When Sc2InAl2N5 (space group R3m, #160) is calculated with PET-OMat-S (machine-learned potential), the bulk modulus K is 202 GPa.
We ran PET-MAD-S 1.6 (machine-learned potential) on Si3As3N (space group P63/m, #176) and found that its bulk modulus K is 78 GPa.
We ran GGA-PBEsol on Cd2HfTiO6 (space group R3, #146) and found that its bulk modulus K is 179 GPa.
When TeSe5 (space group C2, #5) is calculated with r2SCAN+D3(BJ), the bulk modulus K is 19 GPa.
We ran PET-OMat-S (machine-learned potential) on MnCdV2O7 (space group C2, #5) (remark: not the ground state) and found that its bulk modulus K is 83 GPa.
When CoAgCu2 (space group P-6m2, #187) is calculated with EAM (force field), the bulk modulus K is 121 GPa.
We ran MACE-MPA-0 (machine-learned potential) on TiMoN (space group I41md, #109) and found that its bulk modulus K is 235 GPa.
When SnGeSi14 (space group Amm2, #38) is calculated with PET-MAD-S 1.6 (machine-learned potential), the bulk modulus K is 82 GPa.
We ran GGA-PBEsol on TaNbC2 (space group P4/mmm, #123) and found that its bulk modulus K is 334 GPa.
When Mg2GeZnO4 (space group P2/m, #10) is calculated with MACE-MPA-0 (machine-learned potential), the bulk modulus K is 131 GPa.
We ran GGA-PBEsol on Ni2AsBi (space group P-6m2, #187) and found that its bulk modulus K is 125 GPa.
When Co3NiSiGe (space group Pm, #6) is calculated with SevenNet-0 (machine-learned potential), the bulk modulus K is 174 GPa.
We ran MACE-MPA-0 (machine-learned potential) on SnSi7 (space group P-43m, #215) and found that its bulk modulus K is 81 GPa.
We ran MACE-MPA-0 (machine-learned potential) on TaNbN2 (space group P321, #150) and found that its bulk modulus K is 355 GPa.
We ran PET-OMAD-S (machine-learned potential) on In4GaAsPSb3 (space group Cm, #8) and found that its bulk modulus K is 49 GPa.
When SnSiO4 (space group P21, #4) is calculated with SevenNet-0+D3(BJ) (machine-learned potential) (remark: doubtful: it relaxed to a cell whose proportions differ from the given one's by over 8%), the bulk modulus K is 26 GPa.